Simulation summary

compound, space group, system, functional, remark, result
cubic Y2O3, Ia-3, Si on Y's site next to interstitial H, r²SCAN, Si_Y–H_i(-2) has rearranged away from the named sites, trap level E_t − E_v (0/2-) 4.14 eV
rhombohedral Y2ScInS6, R3, "vacancy on the S sublattice, site 9b at 0.04 0.68 0.27", r²SCAN with HSE06 band edges, further charges may be stable, trap level E_t − E_v (2+/0) 1.58 eV; trap depth E_c − E_t (2+/0) 1.06 eV
monoclinic ZrO2, P21/c, N on O's site next to a vacancy of O, PBE0, N_O–v_O(+6) may not be converged, trap level E_t − E_v (6+/4+) 1.66 eV
monoclinic Ti(SeO3)2, P21/c, Li in an interstitial position, r²SCAN with HSE06 band edges, further charges may be stable, trap level E_t − E_v (1+/0) 3.40 eV; trap depth E_c − E_t (1+/0) 0.62 eV
alpha-Al2O3, R-3c, N on O's site next to Y on Al's site, HSE06, the host may rearrange around N_O–Y_Al(+3), trap level E_t − E_v (3+/1+) 1.11 eV; trap depth E_c − E_t (3+/1+) 7.00 eV
Na14Cd2O9, P-3, interstitial H, HSE06, -, trap level E_t − E_v (1+/0) 2.79 eV; trap depth E_c − E_t (1+/0) 0.09 eV
orthorhombic BaMgTe2O7, Ama2, vacancy on the Te sublattice, HSE06, -, trap level E_t − E_v (3+/1+) 0.53 eV; trap depth E_c − E_t (3+/1+) 3.28 eV; trap level E_t − E_v (1+/0) 1.62 eV; trap depth E_c − E_t (1+/0) 2.19 eV
Ba3SrZn2W2O12, R3m, "Nb on W's site, site 3a at 0 0 0.38", HSE06, -, trap level E_t − E_v (1+/1-) 0.94 eV; trap depth E_c − E_t (1+/1-) 3.55 eV
monoclinic ordered Hf0.5Zr0.5O2, Pc, "N replacing O paired with a vacancy on the O sublattice, an ordered alloy", r²SCAN, a level of N_O–v_O may be missing, trap level E_t − E_v (3+/1+) 1.05 eV; trap level E_t − E_v (1+/0) 3.21 eV; trap level E_t − E_v (0/1-) 3.31 eV; trap level E_t − E_v (1-/2-) 4.46 eV; trap level E_t − E_v (2-/3-) 4.56 eV
tetragonal strontium titanate (SrTiO3), P4mm, interstitial Sr, r²SCAN with HSE06 band edges, "further charges may be stable; By its imaginary polar vibration the perfect crystal would distort at 0 K, and these numbers are for the undistorted form", trap level E_t − E_v (2+/1+) 3.35 eV; trap depth E_c − E_t (2+/1+) 0.00 eV; trap level E_t − E_v (1+/0) 3.36 eV; trap depth E_c − E_t (1+/0) 0.00 eV
antiperovskite Ca3SnO, Pm-3m, Li on Ca's site, DD-RSH-CAM, -, trap level E_t − E_v (0/1-) 0.00 eV; trap depth E_c − E_t (0/1-) 0.19 eV
orthorhombic aluminum tetraoxycarbide (Al4CO4), Cmc21, vacancy on the C sublattice, DD-RSH-CAM, further charges may be stable, trap level E_t − E_v (2+/1+) 3.45 eV; trap depth E_c − E_t (2+/1+) 3.27 eV; trap level E_t − E_v (1+/0) 4.13 eV; trap depth E_c − E_t (1+/0) 2.59 eV; trap level E_t − E_v (0/1-) 5.59 eV; trap depth E_c − E_t (0/1-) 1.13 eV
orthorhombic KBi2CuS4, Cmc21, "Sn replacing Bi, site 4a at 0 0.35 0.21", r²SCAN with HSE06 band edges, further charges may be stable, trap level E_t − E_v (1+/1-) 0.76 eV; trap depth E_c − E_t (1+/1-) 0.74 eV
trigonal BiB2O4F, P32, "N replacing O, site 3a at 0.15 0.35 0.6", HSE06, -, trap level E_t − E_v (1+/0) 0.61 eV; trap depth E_c − E_t (1+/0) 5.34 eV; trap level E_t − E_v (0/1-) 1.95 eV; trap depth E_c − E_t (0/1-) 4.00 eV
rhombohedral zinc hexafluorostannate (ZnSnF6), R-3, vacancy on the F sublattice, DD-RSH-CAM, -, trap level E_t − E_v (1+/0) 7.92 eV; trap depth E_c − E_t (1+/0) 2.83 eV; trap level E_t − E_v (0/1-) 8.22 eV; trap depth E_c − E_t (0/1-) 2.53 eV
rhombohedral silver bismuth sulfide (AgBiS2), R-3m, vacancy on the Ag sublattice, HSE06, -, trap level E_t − E_v (0/1-) 0.00 eV; trap depth E_c − E_t (0/1-) 1.11 eV
bixbyite scandium oxide, -, Si replacing Sc paired with a vacancy on the Sc sublattice, HSE06, -, trap level E_t − E_v (2-/4-) 5.64 eV; trap depth E_c − E_t (2-/4-) 0.06 eV
LaYZn2As2O2, P4mm, Zr on Y's site, DD-RSH-CAM, -, trap level E_t − E_v (1+/0) 1.34 eV; trap depth E_c − E_t (1+/0) 0.45 eV
antifluorite dimagnesium carbide, -, Al replacing C, DD-RSH-CAM, -, trap level E_t − E_v (2+/1+) 0.48 eV; trap depth E_c − E_t (2+/1+) 1.06 eV; trap level E_t − E_v (1+/0) 0.83 eV; trap depth E_c − E_t (1+/0) 0.72 eV; trap level E_t − E_v (0/1-) 1.12 eV; trap depth E_c − E_t (0/1-) 0.43 eV
orthorhombic BaSi2O2N2, Pbcn, vacancy on the Ba sublattice, r²SCAN with HSE06 band edges, further charges may be stable, trap level E_t − E_v (1-/2-) 0.95 eV; trap depth E_c − E_t (1-/2-) 3.48 eV
tetragonal lithium aluminum telluride (LiAlTe2), I-42d, vacancy on the Al sublattice, r²SCAN+rVV10 with HSE06 band edges, -, trap level E_t − E_v (2-/3-) 2.26 eV; trap depth E_c − E_t (2-/3-) 0.82 eV
rhombohedral Bi2TeS2, R3m, H in an interstitial position, r²SCAN+rVV10 with HSE06 band edges, -, trap level E_t − E_v (1+/0) 1.15 eV; trap depth E_c − E_t (1+/0) 0.00 eV
monoclinic indium niobate (InNbO4), C2/m, In antisite on the Nb site, HSE06, -, trap level E_t − E_v (1-/2-) 2.14 eV; trap depth E_c − E_t (1-/2-) 2.91 eV
monoclinic PbTi2O6, C2/m, "vacancy on the O sublattice, site 4i at 0.35 0 0.89", r²SCAN with HSE06 band edges, further charges may be stable, trap level E_t − E_v (2+/1+) 2.19 eV; trap depth E_c − E_t (2+/1+) 0.04 eV; trap depth E_c − E_t (1+/0) 0.01 eV